Computed values

compound & space group & case & theory & remark & result \\
\hline
zinc-blende BP & F-43m & (110) surface, 14.4 Å film & DFT (LDA) & - & valence band maximum below the vacuum level 5.69 eV \\
GaAl6P3As4 & C2/m & Mg substituting for Al (MgAl) (next to 5 As and 1 P), 1 in 18 & DFT-r2SCAN & doubtful: it includes the strain energy of another functional's geometry & energy of substitution -0.37 eV \\
Au5Ag & P-62m & (10-10) surface, 12.9 Å film & DFT-HSE06 & doubtful: it includes the strain energy of another functional's geometry & surface energy σ 1.00 J m⁻² \\
V2OH2F2 & C2/c & - & DFT-r2SCAN & doubtful & conduction-band effective mass 4.46 m0 \\
SnGe12Si3 & Pm & Al substituting for Ge (AlGe) (site 9 of 12), 1 in 24 & DFT-HSE06 & doubtful: the cell isn't fully relaxed & calculated largest Eg near the Fermi energy 0.499 eV; calculated HOMO-LUMO energy gap ΔEHL 0.000 eV \\
ScPd4Au3 & I4/mmm & (100) surface plane, 6.1 Å film & SevenNet-0 (machine-learned potential) & - & surface energy σ 1.29 J m⁻² \\
RuSe2 & C2/m & 2D form, 2 layers & DFT (LDA) & - & electron affinity χ 4.74 eV \\
In6Ga2Bi & C2/m & - & DFT-PBEsol & - & ΔHf 0.03 eV atom⁻¹ \\
ZrTa3Pt2Ge4 & Cm & - & vdW-DF3-opt2 & - & DOS near EF (about ±0.4 eV) 0.394 states/eV per atom \\
MnTiO3 & Pnma & (100) surface, 10.6 Å film & DFT-HSE06 & not the ground state & electron affinity χ 2.92 eV \\
Ba3Cu2O5 & Immm & (010) surface plane, 6.1 Å film & BEEF-vdW & - & valence band maximum below the vacuum level 3.54 eV \\
Hf3SiC & Cmcm & neutral vacant C site (VC), 30-atom cell & DFT-r2SCAN & - & DOS near EF (about ±0.4 eV) 0.505 states/eV per atom \\
Ba4Sr2Ca3 & C2/m & (010) surface plane, 4.7 Å film & DFT-r2SCAN & doubtful & DOS near EF (about ±0.2 eV) 1.735 states/eV per atom \\
Al5P3AsSb & R3m & Ge substituting for P (GeP) (site 2 of 3), 1 in 12 & DFT-HSE06 & doubtful & calculated largest Eg near the Fermi energy 1.048 eV; M_tot per cell 0.000 μB; highest spin moment of any atom 0.000 μB \\
Na5NpO6 & C2/m & Mg substituting for Na (site 3 of 3), 1 in 15 & DFT-r2SCAN & doubtful: the cell isn't fully relaxed & M_tot per cell 1 μB; highest spin moment of any atom 0.481 μB \\
Ga3AlPAs3 & Pmm2 & Cd substituting for Ga (next to 3 As and 1 P), 1 in 12 & PET-OMAD-S (machine-learned potential) & - & energy of substitution 0.98 eV \\